Calculated properties

## Si$_3$H$_8$* dissociation into SiH$_3$SiHSiH$_3$* and H* on the Si-terminated (112) surface of tetragonal MoSi$_2$ with 5.6 preadsorbed I atoms per nm², 1.24 nm² cell
harmonic transition-state theory on optB88-vdW//rev-vdW-DF2 results
remark: the same calculation in rev-vdW-DF2 missed its lab check on clean surfaces' barriers; the surface itself rearranges; the layer rearranges into a higher form than its reference, and a lower one may exist; the barrier may be far too high, as the path may not begin at the reactant's lowest pose; the search may have missed a lower arrangement of the layer
log₁₀(k_−1/s⁻¹), reverse step, per site with θ = 1 for each reacting adsorbate, T = 300 °C: 3.1